MgRb<sub>2</sub>H<sub>4</sub> in I4/mmm, no. 139, cell parameters taken from Cs<sub>2</sub>MgH<sub>4</sub>
functional: PBEsol
isotropic shear modulus μ (Hill approximation): 11.48 GPa
VRH Young's modulus: 24.89 GPa
elastic stiffness constant C<sub>11</sub>: 33.08 GPa
elastic stiffness constant C<sub>12</sub>: 7.09 GPa
elastic stiffness constant C<sub>13</sub>: 3.50 GPa

MnP-type iridium monosilicide
functional: PBEsol
density of states within about 0.2 eV of the Fermi energy: 0.425 states/eV per atom